DFT results

DFT-HSE06 run on GeSe (germanium selenide), two-dimensional crystal finished: calculated E_g = 1.54 eV
PW91 run on Li2Ga2SeTe3 (Fmm2, no. 42) finished: calculated E_g = 0.19 eV
DFT-PBEsol run on PdTa2S4Se2, two-dimensional crystal, +1% biaxial strain in its plane finished: calculated E_g = 0.00 eV
DFT-PBE run on AgPb (Pm-3m, no. 221) finished: calculated E_g = 0.00 eV
rev-vdW-DF2 run on WMoSeTe3 (P3m1, no. 156), at 3 GPa finished: calculated E_g = 0.43 eV
DFT-PBEsol run on Cd2Sn2S3Te (P3m1, no. 156) finished: calculated E_g = 0.00 eV
DFT-PBE run on SnO2 (tin dioxide) (P6222, no. 180) finished: calculated E_g = 1.93 eV; vs lab value: SnO2 (rutile, P42/mnm): band gap 3.5 eV
DFT-PBE run on GeSi2O6 (C2/c, no. 15) finished: calculated E_g = 3.34 eV